Simulation summary

C5H12Cl2N4OZn in P-1 (at 1.5 GPa) was studied in rVV10 (remark: without LO-TO splitting), where its highest zone-center phonon equals 3436 cm⁻¹.

TiNb5NiPt in Pmm2, no. 25 was studied in SevenNet-0 (machine-learned potential) (remark: without LO-TO splitting), where its highest zone-center phonon equals 213 cm⁻¹.